formula	symmetry	system	functional	remark	¹⁹⁷Au isotropic hyperfine coupling constant [MHz]	¹⁹⁷Au anisotropic hyperfine coupling b (A_∥ = a + 2b) [MHz]
wurtzite AlN	P63mc	gold substitutional on aluminum, charge +2, spin 1, about C3v symmetry, nucleus: Au with 4 N at 2.07 to 2.10 Å, part of the defect, 2.09 Å from the atom with the most spin	r2SCAN on HSE06 geometries	transition-metal guests' couplings missed their lab check; the orbital term is left out, and may be large	-84.1	-13.0